First-principles data

Task: estimate the LAK on r2SCAN geometries result for an O atom (neighbours Ga at 1.85 Å (which has 4 O), Ga at 1.90 Å (3 O), Zn at 2.27 Å (5 O), In at 2.36 Å (5 O); 2.69 Å from the defect) at an O vacancy (charge +1; the missing O was bonded to 2 In and 1 Ga; nearest metals Ga at 1.9 Å, In at 2.1 Å, In at 3.0 Å, Ga at 3.7 Å and Ga at 3.7 Å) in amorphous InGaZnO4 (a-InGaZnO4) (remark: a learned potential made the glass; it may ionize in a larger cell; this form is never the stable one in HSE06).
Answer: local s spin magnetization inside the PAW sphere 0.014 electrons and p-orbital spin population in the atom's PAW sphere 0.071 electrons